First-principles data

crystal  case  method  remark  result
substrate-free ZrO2 film 8 cation layers thick, cut parallel to the (-101) plane of the monoclinic P21/c crystal  biaxial strain ε = -1.5%, bare surfaces  r2SCAN on r2SCAN+rVV10 geometries  not checked against measurements  surface energy (mean of both faces, relative to the equally strained crystal) 1.45 J/m2; energy relative to the bulk monoclinic (P21/c) phase without strain 406.2 meV per cation; energy of the equally strained crystal that it was cut from relative to the bulk monoclinic (P21/c) phase without strain 18.1 meV per cation; magnitude of the difference between its faces' vacuum levels 0.00 eV
a free-standing (100) film of 6 cation layers cut from monoclinic (P21/c) HfO2  1×2 cell, bare  LDA on r2SCAN+rVV10 geometries  not checked against measurements  surface energy (mean of both faces) 2.03 J/m2; energy relative to the bulk monoclinic (P21/c) phase 575.7 meV per cation; magnitude of the difference between its faces' vacuum levels 0.00 eV
free-standing Hf0.5Zr0.5O2 slab (parent phase: polar orthorhombic Pca21, orientation: (111), cation layers: 2)  polar axis along c, alternating Hf and Zr planes, 4 H2O adsorbed on each surface and 1 H⁺ transferred from the positive to the negative surface per 45 Å² cell  one-shot HSE06 on r2SCAN+rVV10 orbitals and geometries  not checked against measurements  surface energy (mean of both faces, relative to the crystal and free H2O at 0 K) -0.17 J/m2; energy relative to the bulk monoclinic (P21/c) phase and free H2O at 0 K -55.2 meV per cation; energy of the crystal that it was cut from relative to the bulk monoclinic (P21/c) phase 66.1 meV per cation; energy change from the bare film (per cell, taking up H2O, negative if favorable) -7.705 eV